Calculated properties

1. CsNa2H2F (Immm): r²SCAN+rVV10 hole effective mass (harmonic mean over directions) 1.044 m_e
2. YSc2Ag3S6 (P31m): DFT-r2SCAN hole effective mass (harmonic mean over directions) 0.795 m_e, Hill shear modulus 22.33 GPa, aggregate Young's modulus Y (VRH) 60.52 GPa, mixing energy relative to YAgS2 and ScAgS2 in the P3m1 structure 4.409 meV per atom, polycrystalline Poisson's ratio ν (Hill average) 0.355, longitudinal sound speed in the polycrystalline material 4.727 km s⁻¹
3. CdGa4P4Se (Cm): DFT-PBEsol hole effective mass (harmonic mean over directions) 0.225 m_e
4. tetragonal CaTiO3: DFT-HSE06 hole effective mass (harmonic mean over directions) 1.724 m_e
5. NbV3O10 (P1): LDA+U (remark: doubtful) hole effective mass (harmonic mean over directions) 1.994 m_e
6. Pb2ClF5 (I4mm): DFT-PBEsol hole effective mass (harmonic mean over directions) 0.797 m_e, highest phonon frequency at q = 0 for the cell used in the calculation 462.1 1/cm
7. Ga2AlAsTe3 (Cm): DFT-r2SCAN (remark: doubtful) hole effective mass (harmonic mean over directions) 0.341 m_e
8. CsTlK2S2 (Pmn21): DFT-r2SCAN hole effective mass (harmonic mean over directions) 1.264 m_e, median photon energy of the optical transitions 5.025 eV
9. MgCuAgTiS4 (I-4): DFT-HSE06 hole effective mass (harmonic mean over directions) 1.198 m_e, mixing energy relative to MgAg2TiS4 and MgCu2TiS4 in the I-4 structure 0.623 meV per atom
10. Sr2ScO3F (P4/nmm): DFT-r2SCAN hole effective mass (harmonic mean over directions) 1.707 m_e
11. SrPb2F6 (Immm): r²SCAN+rVV10+SOC (remark: doubtful) hole effective mass (harmonic mean over directions) 3.183 m_e
12. InGa3Al2AsSb5 (P1): DFT-PBEsol (remark: doubtful: the gap is so narrow that the bands may be inverted) hole effective mass (harmonic mean over directions) 0.054 m_e
13. ordered K0.5Na1.5O (Imma): r²SCAN+D3(BJ) (remark: doubtful) hole effective mass (harmonic mean over directions) 5.196 m_e
14. Pb2Zr3O8 (C2/m): DFT-PBEsol hole effective mass (harmonic mean over directions) 0.784 m_e, Hill shear modulus 36.26 GPa, aggregate Young's modulus Y (VRH) 95.22 GPa, highest phonon frequency at q = 0 for the cell used in the calculation 623.9 1/cm, polycrystalline Poisson's ratio ν (Hill average) 0.313, longitudinal sound speed in the polycrystalline material 4.468 km s⁻¹
15. ThZr2O6 (C2/m): SG4 (remark: doubtful) hole effective mass (harmonic mean over directions) 1.231 m_e
16. MgZn5Se4Te2 (P31m): DFT-PBEsol hole effective mass (harmonic mean over directions) 0.265 m_e, Hill shear modulus 23.30 GPa, aggregate Young's modulus Y (VRH) 61.39 GPa, C11 89.44 GPa, C12 43.17 GPa